| Crystal | Space group | Case | Functional | Result |
|---|---|---|---|---|
| tetragonal Sc2TiMnSi2 (001) | P-4m2 | 7.0 Å film | GGA-PBEsol | net magnetic moment μ 0.20 Bohr magnetons per atom |
| tetragonal HfZrAg (110) | P4/mmm | 4.5 Å film | MS0 | workfunction 3.86 eV |